First-principles data

ordered Hf0.5Zr0.5O2 (space group Pc), +2.25% biaxial strain parallel to (010) by GGA-PBE -> cell length a 5.190 angstrom, lattice parameter b 5.216 angstrom, length of lattice vector c 5.220 angstrom, theoretical density 7.844 g/cm3, mean nearest-neighbour (NN) spacing 2.095 angstrom, minimum first-shell distance around Zr 2.076 angstrom
GeNiSi (space group F-43m), on the lattice of CoNiSi by GGA-PBEsol -> density of electronic states g(E) within roughly 0.2 eV on either side of the Fermi level 0.284 states/eV per atom, average band velocity magnitude at E_F 7.205 10⁵ m/s, maximum spin magnetic moment on a single atom 0.000 μ_B
Ta4NbVN6 (space group P-6), under 2.5 GPa pressure by GGA-PBEsol -> volume per atom 10.8 Å^3/atom
CsCl-type MgSc by GGA-PBEsol -> density of electronic states g(E) within roughly 0.2 eV on either side of the Fermi level 1.224 states/eV per atom, average band velocity magnitude at E_F 3.058 10⁵ m/s, free-carrier plasma energy averaged over all directions 4.291 eV, direction-averaged resistivity scaling figure of merit (ρ_0λ) 9.940 10⁻¹⁶ Ω m²
marcasite-type FeSe2, +1.5% uniaxial deformation along [001] by GGA-PBE (remark: doubtful) -> calculated bandgap 0.44 eV [experiment: unstrained FeSe2 (orthorhombic, Pnnm): band gap 1.0 eV]
LiNbO2S (space group Cc) by r2SCAN meta-GGA (remark: doubtful: it includes the strain energy of another functional's geometry) -> ΔE_f -2.17 eV atom⁻¹
Mg3Si2GeN6 (space group P31m) by LAK -> average electron effective mass 0.29 m0
InGa2P2As (space group P3m1) by PW91 -> average electron effective mass 0.04 m0